Q: What does DFT (PBE) give for Ca1 Cr1 Lu2 O6 (R3̄, No. 148)?
A: The D(E) averaged from about 0.2 eV below to about 0.2 eV above E_F is 0.536 states/eV per atom, the electron spin polarization in an energy window around E_F is 100 % and the max. atomic spin moment m_s is 1.800 μ_B.

Q: What does rev-vdW-DF2 give for C2 Ta1 Ti1 (Pmmn, No. 59) (+4.5% shear deformation between [001] and [100])?
A: The D(E) averaged from about 0.2 eV below to about 0.2 eV above E_F is 0.308 states/eV per atom, the strain energy per atom is 17.23 meV/atom and the τ is 11.49 GPa.

Q: What does DFT (PBE) give for fcc Ir (under an applied pressure of 20 GPa)?
A: The D(E) averaged from about 0.2 eV below to about 0.2 eV above E_F is 0.848 states/eV per atom and the ⟨v_F⟩ is 8.384 10⁵ m/s.

Q: What does WC give for Fe1 Pd1 Si2 Ti1 (I4̄m2, No. 119)?
A: The D(E) averaged from about 0.2 eV below to about 0.2 eV above E_F is 0.670 states/eV per atom.